First-principles data

DFT (r2SCAN) predicts that Pt1 Rh1 W6 in P4/mmm, #123 (under biaxial strain of -2% in the (001) plane) has a (001) out-of-plane strain of 2.905 %. DFT (PBEsol) predicts that Mo1 N1 Ti1 in P3m1, #156 has a mean atomic volume of 12.0 Å3/atom.